Calculated properties

compound, space group, system, functional, remark, result
Ta5Pt, Cmmm, -, DFT-r2SCAN, -, density of electronic states g(E) within roughly 0.2 eV on either side of the Fermi level 0.735 states/eV per atom; Voigt–Reuss–Hill shear modulus 73.00 GPa; VRH-averaged elastic modulus E 197.5 GPa; VRH Poisson's ratio 0.353; aggregate compressional wave velocity V_P 4.280 km/s; polycrystalline shear wave velocity 2.041 km/s
W3Mn, No. 225, -, OFR2, -, density of electronic states g(E) within roughly 0.2 eV on either side of the Fermi level 0.845 states/eV per atom; electron spin polarization in an energy window around E_F 51.53 %; largest atomic spin magnetic moment 1.917 μB
AgAlIn2, No. 38, -, DFT-r2SCAN, -, density of electronic states g(E) within roughly 0.2 eV on either side of the Fermi level 0.357 states/eV per atom; mean carrier speed at the Fermi energy 11.21 10⁵ m/s; unscreened plasma energy averaged over polarisation directions 8.028 eV; direction-averaged ρλ 9.848 10⁻¹⁶ Ω m²
Au4CuIn, No. 12, -, DFT-HSE06, -, density of electronic states g(E) within roughly 0.2 eV on either side of the Fermi level 0.251 states/eV per atom
PdInSn, No. 216, -, DFT (LDA), -, density of electronic states g(E) within roughly 0.2 eV on either side of the Fermi level 0.349 states/eV per atom; mean carrier speed at the Fermi energy 10.67 10⁵ m/s
LaZnSi, No. 119, -, DFT-PBEsol, -, density of electronic states g(E) within roughly 0.2 eV on either side of the Fermi level 0.584 states/eV per atom; Voigt–Reuss–Hill shear modulus 59.03 GPa; VRH-averaged elastic modulus E 143.1 GPa; single-crystal elastic constant C11 144.1 GPa; single-crystal elastic constant C12 53.29 GPa; single-crystal elastic constant C13 42.50 GPa
VSe2, P42/mnm, -, LDA+U, -, density of electronic states g(E) within roughly 0.2 eV on either side of the Fermi level 0.516 states/eV per atom; electron spin polarization in an energy window around E_F 66.85 %; largest atomic spin magnetic moment 1.455 μB
Nb2TiSiC4, No. 156, [11-20] axis strained uniaxially by +2.4%, DFT-r2SCAN, -, density of electronic states g(E) within roughly 0.2 eV on either side of the Fermi level 0.381 states/eV per atom; E_strain 3.268 meV per atom; axial stress under uniaxial loading (tensile positive) 3.222 GPa
V2NiSi2, No. 71, -, r²SCAN+rVV10, -, density of electronic states g(E) within roughly 0.2 eV on either side of the Fermi level 0.447 states/eV per atom
CaRuRhP2, No. 119, -, DFT-PBEsol, -, density of electronic states g(E) within roughly 0.2 eV on either side of the Fermi level 0.392 states/eV per atom; Voigt–Reuss–Hill shear modulus 89.47 GPa; VRH-averaged elastic modulus E 220.8 GPa; single-crystal elastic constant C11 292.3 GPa; single-crystal elastic constant C12 122.5 GPa; single-crystal elastic constant C13 74.59 GPa
tantalum monoxide (TaO), No. 166, -, DFT-HSE06, -, density of electronic states g(E) within roughly 0.2 eV on either side of the Fermi level 0.363 states/eV per atom; mean carrier speed at the Fermi energy 9.125 10⁵ m/s
Si5C, No. 119, under an applied pressure of 5 GPa, DFT-HSE06, -, density of electronic states g(E) within roughly 0.2 eV on either side of the Fermi level 0.015 states/eV per atom
Y4AsP2Se, P2/m, -, DFT-HSE06, -, density of electronic states g(E) within roughly 0.2 eV on either side of the Fermi level 0.197 states/eV per atom
LaPt2ZnSi2, P-3m1, -, HISS, -, density of electronic states g(E) within roughly 0.2 eV on either side of the Fermi level 0.344 states/eV per atom
Pt5Au, No. 123, "(001) biaxial strain, ε = +2.4%", DFT-r2SCAN, -, "density of electronic states g(E) within roughly 0.2 eV on either side of the Fermi level 1.348 states/eV per atom; average in-plane normal stress (+ tensile, − compressive) 2.727 GPa"
Hf2CrN3, No. 71, "(001) biaxial strain, ε = +0.75%", DFT-r2SCAN, -, "density of electronic states g(E) within roughly 0.2 eV on either side of the Fermi level 0.245 states/eV per atom; electron spin polarization in an energy window around E_F -10.26 %; largest atomic spin magnetic moment 2.709 μB; E_strain 1.870 meV per atom; average in-plane normal stress (+ tensile, − compressive) 3.628 GPa"
PtGe2, Pnnm, +1.2% uniaxial strain along [001], r²SCAN+SOC, -, density of electronic states g(E) within roughly 0.2 eV on either side of the Fermi level 0.377 states/eV per atom
NiCoS2, No. 115, -, DFT (LDA), not the ground state, density of electronic states g(E) within roughly 0.2 eV on either side of the Fermi level 1.267 states/eV per atom; mean carrier speed at the Fermi energy 2.520 10⁵ m/s; electron spin polarization in an energy window around E_F -4.93 %; largest atomic spin magnetic moment 0.403 μB
TiPtHg, No. 129, strained +1.2% in shear between [100] and [001], rMS-RPBEl, -, density of electronic states g(E) within roughly 0.2 eV on either side of the Fermi level 0.791 states/eV per atom; E_strain 0.209 meV per atom; stress in shear 0.339 GPa
Au4Si, No. 121, [110] axis strained uniaxially by -4.5%, optB88-vdW, -, density of electronic states g(E) within roughly 0.2 eV on either side of the Fermi level 0.136 states/eV per atom; axial stress under uniaxial loading (tensile positive) -2.201 GPa
IrPt3Rh4, R-3m, at 3 GPa, optB88-vdW, -, density of electronic states g(E) within roughly 0.2 eV on either side of the Fermi level 1.608 states/eV per atom
Cu4SSeTe2, No. 156, "(10-10) biaxial strain, ε = +3%", DFT-PBEsol, -, "density of electronic states g(E) within roughly 0.2 eV on either side of the Fermi level 0.702 states/eV per atom; E_strain 6.598 meV per atom; average in-plane normal stress (+ tensile, − compressive) 1.666 GPa"
TaHfVN3, No. 174, -, optB88-vdW, -, density of electronic states g(E) within roughly 0.2 eV on either side of the Fermi level 0.355 states/eV per atom
MgScCu, No. 63, -, HISS, -, density of electronic states g(E) within roughly 0.2 eV on either side of the Fermi level 0.452 states/eV per atom